According to r2SCAN+U, natisite-type Li2VSiO5 has a magnetization M of 0.00 μB/atom. At the r2SCAN level, MnTcF6 [P2/c] shows a modulus of rigidity of 22 GPa and an elastic modulus (E) of 50 GPa. According to r2SCAN, Ag3VO4 [P-43n, cubic] has an E_form of -1.23 eV atom⁻¹. According to r2SCAN, MnV5N3 [Cm, monoclinic] has an E_form of -0.95 eV atom⁻¹.